| formula | case | theory | remark | result |
|---|---|---|---|---|
| single Ta atom on S-deficient freestanding monolayer 1T-TiS2, one S atom removed from the top surface | - | HSE06+rVV10 on r2SCAN+rVV10 geometries | not checked against measurements; the atom pulls one of the sheet's from its place; assumes that the spin changes freely | barrier to pass through the sheet from its deepest site 1.63 eV |
| amorphous Si4O5N2 | reaction Si-O + H2O → Si-OH + H-O of one molecule with one Si-O bond, at one 1.61 Å bond picked as typical, with the attacked Si bonded to 3 O and 1 N, and the leaving O to 2 Si at an angle of 149° to the bond | PBE0-D3(BJ) on r2SCAN+rVV10 geometries | barely checked against measurements; a learned potential made the glass; probably about 0.2 eV too low, to judge by coupled cluster on molecules | transition-state energy (relative to the free gas and the empty glass) 1.92 eV; activation barrier (from the molecule's lowest state beside the bond) 1.99 eV |